* Suzuki phase MnNa6Cl8, -1.5% [110] uniaxial strain: DFT (PBEsol) net moment 0.33 μB per atom
* SnZnNiCo (P4mm, no. 99), +1.2% biaxial strain parallel to (001): DFT (PBE) net moment 0.18 μB per atom
* VMnO4 (Cmmm, no. 65): DFT (PBEsol) net moment 0.53 μB per atom
* Co2RuAl (Fm-3m), on the lattice of Co2FeAl: LAK net moment 1.19 μB per atom
* TiBrCl (P4/nmm): DFT (PBEsol) net moment 0.67 μB per atom
* NiCo2Fe (P3m1, no. 156), cell parameters taken from IrCo2Ni: DFT (PBE) net moment 1.67 μB per atom
* Ni6PtFe (Pmm2, no. 25), -1.5% biaxial strain parallel to (001): LDA (VWN) net moment 0.85 μB per atom
* L11 CuNi, +2% biaxial strain parallel to (0001): TPSS (remark: doubtful) net moment 0.07 μB per atom
* VSe (P6_3/mmc, no. 194): PW91 net moment 0.99 μB per atom
* Fe4N (P-43m, no. 215): DFT (PBE) net moment 1.42 μB per atom [expt.: Fe4N (Pm-3m): saturation moment per atom 1.8 μB (approximate, magnetometer)]
* SnCoAu2 (Fm-3m, no. 225): DFT (PBEsol) net moment 0.36 μB per atom
* FeNi2Ge (P4/mmm): DFT-LDA (remark: not the ground state) net moment 0.58 μB per atom
* Heusler FeCo2Ge (Fm-3m): DFT (r2SCAN) net moment 1.50 μB per atom [expt.: saturation moment per atom 1.43 μB (L2_1)]
* Co2Mn2N (P4/mmm, no. 123), -2% biaxial strain parallel to (110): AM05 net moment 1.17 μB per atom
* MgFeO2 (R-3m), +3% uniaxial strain along [1-100]: optB86b-vdW net moment 1.00 μB per atom
* ordered FeSe0.5Te0.5 (P-6m2, no. 187), -1.5% [1-100] uniaxial strain: DFT (PBEsol) net moment 0.80 μB per atom